DFT results

compound & symmetry & case & theory & remark & result \\
\hline
wurtzite AlN & P63mc & O on N's site, charge -1, O relaxed off the site, no free-carrier scattering, 1e20 defects/cm³, averaged over directions & r2SCAN + T-matrix and Boltzmann transport & this method missed its lab check on dopants that give free carriers; the defect's scattering is probably a little low & lattice thermal conductivity reduction at room temperature 65 %; increase in inverse thermal conductivity at room temperature 5.5 m K/kW \\
an isolated pair of neutral Ar and Bi atoms & - & lowest electronic state found, classical scattering by the repulsive part of the potential, by centre-of-mass energy & scalar-relativistic CCSD(T) & not checked against measurements & transport cross section at 100 eV 5.09 Å²; transport cross section at 300 eV 3.04 Å²; transport cross section at 1000 eV 1.59 Å²; transport cross section at 3000 eV 0.811 Å² \\
beta-silicon nitride & - & chromium in an interstitial position, in the energetically most favorable arrangement on its migration route & HSE06 & not checked against measurements & relaxation volume for q = +2, EF at the VBM 2.4 Å^3; defect relaxation volume in charge state +2 at EF = E_CBM 6.8 Å^3 \\
RuHfSi & Ima2, #46 & crystal structure from r2SCAN, cell edges c, a, b in order of increasing length & HSE06 + Boltzmann transport with a constant mean free path & the same calculation in r2SCAN missed its lab check; so anisotropic that a polycrystal's value can lie far from the mean & weak-field ordinary Hall coefficient at 295 K with the magnetic field along the a axis 13.2 ×10⁻¹⁰ m³/C; low-field ordinary Hall constant at 295 K for a field applied along the b direction (positive if hole-like) 7.40 ×10⁻¹⁰ m³/C; 295 K low-field ordinary Hall coefficient (B along c, electrons negative, holes positive) -7.64 ×10⁻¹⁰ m³/C; ordinary Hall coefficient R0 in the weak-field limit at 295 K, averaged over directions (negative for electron-like carriers) 4.33 ×10⁻¹⁰ m³/C \\
Ga9Pd2Lu3 & Immm, #71 & r2SCAN-optimized geometry with lattice parameters a < b < c & LAK + Boltzmann transport with a constant mean free path & the same calculation in r2SCAN missed its lab check & apparent carrier conc. n_Hall at 295 K (from magnitude of avg. RH) 7.08 ×10²² cm⁻³; μ_Hall/ℓ (T = 295 K, MFP ℓ in nm) 0.237 cm²/Vs \\
otherwise H-terminated Si(001)-(2×1) with rebonded SB steps & - & reaction Ge2H6(g) → Ge2H5* + H* (dissociative adsorption) at two neighbouring rebonded atoms at a step's foot (bare Si and bare Si), 4.73 nm² supercell & r2SCAN+rVV10 & this method missed its lab check on barriers; the saddle may be that of another motion & Ea from the adsorbed state 0.05 eV; apparent barrier referenced to separated reactants -0.38 eV; reverse activation energy 2.40 eV; energetic span δE, max(Ej − Ei) with state j after state i 0.05 eV \\
gas-phase reaction SnCl2(NMe2)2 → SnCl(NMe2)2 + Cl & - & - & r2SCAN-D4//PBE0-D3(BJ) & - & bond dissociation enthalpy, ΔH_298 330.4 kJ mol⁻¹ \\
the reaction Ti(CH3CH(CH3)O)3(NH2)* + H* → Ti(CH3CH(CH3)O)2(NH2)* + CH3CH(CH3)OH* on N/Ti-terminated TiN(100) & - & - & rev-vdW-DF2 & this method missed its lab check; the saddle is only one stage's, and another may be higher; DFT didn't follow the whole path & barrier height from the separately adsorbed reactants 1.85 eV \\
amorphous InGaZnO4 with a low mass density of 4.75 g cm⁻³ & - & O atom (bonded to 1 In and 2 Ga at 1.82 to 2.27 Å), quenched sample no. 5, free of defects & LAK on r2SCAN geometries & such values missed their lab check; a learned potential made the glass & ¹⁷O C_Q 4.23 MHz \\
substrate-free HfO2 film with a thickness of 8 cation layers, cut parallel to the (011) plane of the polar Pca21 crystal & - & 1 N on O sites at the positive face and as many added H⁺ at the negative face per 37 Å² cell, polar c axis & r2SCAN+rVV10 & not checked against measurements & vertical distance from cation layer 1 to cation layer 2, counted from the surface with positive bound charge 1.272 Å; vertical distance from cation layer 2 to cation layer 3, counted from the surface with positive bound charge 2.001 Å; vertical distance from cation layer 3 to cation layer 4, counted from the surface with positive bound charge 1.716 Å; vertical distance from cation layer 4 to cation layer 5, counted from the surface with positive bound charge 1.824 Å; vertical distance from cation layer 5 to cation layer 6, counted from the surface with positive bound charge 1.738 Å; vertical distance from cation layer 6 to cation layer 7, counted from the surface with positive bound charge 1.861 Å \\
Ga2O3 in the amorphous phase & - & O atom (bonded to 3 Ga; 2.89 Å from the defect) at an O vacancy (charge 0; the missing O was bonded to 3 Ga; nearest metals Ga at 1.4 Å, Ga at 1.5 Å, Ga at 2.3 Å, Ga at 3.2 Å and Ga at 3.6 Å) & r2SCAN & such values missed their lab check; a learned potential made the glass & ¹⁷O C_Q 3.91 MHz; electric-field-gradient (EFG) asymmetry η 0.41 \\
[Si(OH)4](aq) + C6H6O3(aq) = [Si(C6H5O3)(OH)3](aq) + H2O & - & ligand, in any protonation state: maltolate & ωB97M-V/SMD//B3LYP-D4 with 12 explicit outer waters & not checked against measurements, and ωB97M-V/SMD's mean absolute error on binding constants is 1.8 log units & common logarithm of the reaction equilibrium constant at 25 °C -1.8; standard Gibbs free energy change for the reaction at 25 °C 10.1 kJ mol⁻¹ \\